{"formula": "Ga1 Nb2 O8 Sc1", "sg": "P-1, no. 2", "case": "+4.5% biaxial strain in the (010) plane, other dimensions held", "xc": "PBEsol", "hole mass (harmonic mean over directions) [m_e]": 2.045, "energy relative to the unstrained cell [meV/atom]": 57.13, "mean in-plane stress, positive in tension [GPa]": 17.17}
{"formula": "AgHgAl2O4", "sg": "P-6m2", "xc": "r2SCAN", "density of states within about 0.2 eV of the Fermi level [states/eV per atom]": 0.381}
{"formula": "orthorhombic PbZrO3", "case": "+1% biaxial strain in the (001) plane", "xc": "r2SCAN+rVV10", "hole mass (harmonic mean over directions) [m_e]": 0.697}
{"formula": "rock salt YN", "xc": "PET-MAD-S 1.6 (machine-learned potential)", "bulk modulus [GPa]": 149}
{"formula": "Ca2 In2 Zn1", "sg": "C2/m, no. 12", "xc": "rVV10", "computed band gap [eV]": 0.00}
{"formula": "Rb5RhTeO2", "sg": "P4/mmm", "xc": "SevenNet-l3i5+D3(BJ) (machine-learned potential)", "elastic constant C44 [GPa]": 6.27, "Poisson's ratio (Hill average)": 0.301, "longitudinal speed of sound in a polycrystal [km/s]": 2.811, "transverse speed of sound in a polycrystal [km/s]": 1.499, "elastic Debye temperature [K]": 155.2}
{"formula": "S4 Te2 V1 Zr2", "sg": "Cm, no. 8", "xc": "r2SCAN+SOC", "computed band gap [eV]": 0.00}
{"formula": "C20H10Cl8O4", "sg": "P-1, no. 2", "xc": "SevenNet-l3i5+D3(BJ) (machine-learned potential)", "lowest optical phonon at the zone centre (negative if imaginary) [cm⁻¹]": 17.57}